compound & system & functional & remark & result \\
\hline
single W atom adsorbed on a suspended 2H-MoTe$_2$ monolayer & - & rev-vdW-DF2 & the same atoms are lower as another defect; not checked against measurements & E$_f$(q = 0), μ_W = μ(bcc W) 6.97 eV \\
aqueous-phase H⁺ dissociation step from C$_2$H$_3$O$_3$⁻ to C$_2$H$_2$O$_3$²⁻ & ligand, in any protonation state: glycolate & ωB97M-V/SMD//B3LYP-D4 with 12 explicit outer waters plus a DLPNO-CCSD(T) correction found without them & the method's mean absolute error on like measurements is 1.0 log units & negative base-10 logarithm of the acid dissociation constant at 25 °C 16.4 \\